Calculated properties

| compound | space group | case | method | remark | result |
|---|---|---|---|---|---|
| Co2Pt4AuCu | P4mm, No. 99 | biaxial ε∥ = -1.5%, (110) plane | EAM (force field) | - | elastic strain energy 3.769 meV atom⁻¹; average in-plane stress (σxx + σyy)/2 (tensile > 0) -3.010 GPa |
| Sn3SeTe2 | I4/mmm, No. 139 | uniaxial strain ∥ [001]: +1.5% | WC | - | elastic strain energy 2.854 meV atom⁻¹; σ (uniaxial, tension positive) 1.948 GPa |
| Hf3Ti3CoSeS | P-6, No. 174 | biaxial ε∥ = -1.6%, (0001) plane | r2SCAN+SOC | doubtful | elastic strain energy 5.782 meV atom⁻¹ |
| alpha-cristobalite SiO2 | P41212 | +4.5% shear strain between [001] and [100] | Vashishta (force field) | - | elastic strain energy 2.665 meV atom⁻¹; τ 1.403 GPa |
| Cu4Cd2SnSiS2Se6 | Cm, No. 8 | uniaxial strain ∥ [001]: +3% | DFT (PBEsol) | - | elastic strain energy 3.814 meV atom⁻¹; σ (uniaxial, tension positive) 1.896 GPa |
| awaruite (Ni3Fe) | - | biaxial ε∥ = +4.5%, (111) plane | MACE-MPA-0 (machine-learned potential) | - | elastic strain energy 50.81 meV atom⁻¹; average in-plane stress (σxx + σyy)/2 (tensile > 0) 14.59 GPa |
| La2Y3LuO9 | P3m1, No. 156 | (10-10) biaxial strain, ε∥ = +1.6%, ε⊥ = 0 | SevenNet-l3i5 (machine-learned potential) | - | elastic strain energy 6.046 meV atom⁻¹; average in-plane stress (σxx + σyy)/2 (tensile > 0) 3.988 GPa |
| Ti2I5Br | Amm2 | +3% biaxial strain in the (001) plane | r2SCAN+D3(BJ) | - | elastic strain energy 7.485 meV atom⁻¹; average in-plane stress (σxx + σyy)/2 (tensile > 0) 1.177 GPa |
| FeIr3 | Pm-3m, No. 221 | uniaxial strain ∥ [001]: +0.8% | PET-OMat-S (machine-learned potential) | - | elastic strain energy 0.741 meV atom⁻¹; σ (uniaxial, tension positive) 2.161 GPa |
| AlBiO3 | C2/m | -2% biaxial strain in the (001) plane | PET-OMat-S+D3(BJ) (machine-learned potential) | - | elastic strain energy 4.249 meV atom⁻¹; average in-plane stress (σxx + σyy)/2 (tensile > 0) -2.762 GPa |
| wadsleyite (Mg2SiO4) | Imma, No. 74 | biaxial ε∥ = +1.2%, (001) plane | DFT (PBEsol) | - | elastic strain energy 2.731 meV atom⁻¹; average in-plane stress (σxx + σyy)/2 (tensile > 0) 3.959 GPa |
| Hg3ZnS2Te2 | P3m1, No. 156 | (0001) biaxial strain, ε∥ = +2.4%, ε⊥ = 0 | OFR2 | - | elastic strain energy 10.23 meV atom⁻¹; average in-plane stress (σxx + σyy)/2 (tensile > 0) 2.364 GPa |
| AgCdHgBSe4 | I-4 | +1% uniaxial strain along [100] | r2SCAN meta-GGA | - | elastic strain energy 0.278 meV atom⁻¹; σ (uniaxial, tension positive) 0.385 GPa |
| In2Ga3As3Sb2 | R3m | +1.5% uniaxial strain along [0001], other dimensions held | r2SCAN meta-GGA | - | elastic strain energy 2.143 meV atom⁻¹; σ (uniaxial, tension positive) 1.716 GPa |
| BeHg4Te5 | I-4, No. 82 | (001) biaxial strain, ε∥ = +2.4%, ε⊥ = 0 | PET-OMat-S (machine-learned potential) | - | elastic strain energy 8.657 meV atom⁻¹; average in-plane stress (σxx + σyy)/2 (tensile > 0) 1.643 GPa |
| ilmenite-type LiNbO3 | - | uniaxial strain ∥ [1-100]: +0.75% | DFT (PBEsol) | - | elastic strain energy 0.274 meV atom⁻¹; σ (uniaxial, tension positive) 1.133 GPa |